DFT results

isotropic Eliashberg theory in PBEsol gives rock-salt YO a superconducting transition temperature from isotropic Eliashberg theory of 13.4 K.
isotropic Eliashberg theory in PBEsol gives cubic LiSc₂Ir (space group Fm3̄m) a superconducting transition temperature from isotropic Eliashberg theory of 0.0 K.
isotropic Eliashberg theory in PBEsol predicts that ZrSn2 (space group Fddd) has a superconducting transition temperature from isotropic Eliashberg theory of 0.0 K.
Experiment gives Ti0.5Mo0.5 (alloy, β, Im-3m) a superconducting temperature of 1.8 K (polycrystal, quenched from 1100 °C, magnetic). isotropic Eliashberg theory in PBEsol gives TiMo (space group Cmmm) a superconducting transition temperature from isotropic Eliashberg theory of 6.5 K.